{"compound": "V3Ni", "space_group": "Pm-3n, No. 223", "method": "r2SCAN+rVV10", "magnetic moment per atom [μB per atom]": 0.00}
{"compound": "CdBe2Se3", "space_group": "Cc, No. 9", "method": "r2SCAN+rVV10", "magnetic moment per atom [μB per atom]": 0.00}
{"compound": "FePt2", "space_group": "I4/mmm, No. 139", "method": "r²SCAN", "magnetic moment per atom [μB per atom]": 1.30}
{"compound": "MgHg2CdTe4", "space_group": "I-42m, No. 121", "method": "r2SCAN+rVV10", "magnetic moment per atom [μB per atom]": 0.00}
{"compound": "Sc2TeS2", "space_group": "Fddd", "method": "r²SCAN", "magnetic moment per atom [μB per atom]": 0.00}
{"compound": "Hf3TaN", "space_group": "Pm-3m, No. 221", "method": "r²SCAN", "magnetic moment per atom [μB per atom]": 0.00}
{"compound": "BaCr2O4", "space_group": "Pmmn, No. 59", "method": "r2SCAN+U", "magnetic moment per atom [μB per atom]": 0.00}
{"compound": "CaMoF6", "space_group": "R-3, No. 148", "method": "r2SCAN+U", "remark": "the magnetic order is undecided", "magnetic moment per atom [μB per atom]": 0.25}
{"compound": "LiMo2(PO4)3", "space_group": "C2, No. 5", "method": "r2SCAN+U", "magnetic moment per atom [μB per atom]": 0.00}
{"compound": "BaTi6O13", "space_group": "P-1", "method": "r2SCAN+U", "magnetic moment per atom [μB per atom]": 0.00}
{"compound": "Fe6Ge5", "space_group": "C2/m, No. 12", "method": "r²SCAN", "magnetic moment per atom [μB per atom]": 1.17}
{"compound": "ZrPdSn", "space_group": "F-43m, No. 216", "method": "r²SCAN", "magnetic moment per atom [μB per atom]": 0.00}